When Ti2TaC (Cmmm, no. 65) (lattice parameters set to HfTi2C values) is calculated with r²SCAN, the calculated E_gap is 0.00 eV.

We ran PBEsol+D3(BJ) on AlN and found that its calculated E_gap is 4.20 eV. In experiments on AlN (P63mc), the band gap is 6.2 eV (2H, 300 K).

When Mg3P2 (C2/m, no. 12) ((001) biaxial strain, ε_∥ = -2.4%, ε_⊥ = 0) is calculated with r²SCAN, the calculated E_gap is 1.84 eV. In experiments on unstrained Mg3P2 (Ia-3), the band gap is 1.6 eV (approximate value).

When W3MoO12 (I4mm) (at 3 GPa) is calculated with HSE06, the calculated E_gap is 1.49 eV.